First-principles data

Q: What does r2SCAN meta-GGA give for the Zr–Si complex (Zr_{Hf}–Si_{Hf}) in m-HfO2 (charge -1, C1 symmetry, local vibrational mode: the highest of 2, mainly a stretch of O-Si)?
A: The normalized kinetic energy distribution (KED) weight in the mode for a neighboring O atom 1.67 Å away from the defect's Si is 0.70, the proportion of the vibrational mode's kinetic energy localised on the silicon of the defect is 0.15 and the normalized kinetic energy distribution (KED) weight in the mode for a neighboring O atom 1.70 Å away from the defect's Si is 0.06.